DFT results

formula & space group & theory & remark & mixing energy relative to Mg$_4$AsCl$_5$ and Mg$_4$AsBr$_5$ in the P$\bar{6}$2m structure [meV atom⁻¹] \\
\hline
orthorhombic Mg$_4$AsBrCl$_4$ & Amm2 & DFT-LDA & - & -0.670 \\
Mg4AsBr4Cl & P-6 & HSE06 hybrid DFT & doubtful: it includes the strain energy of another functional's geometry & -0.729 \\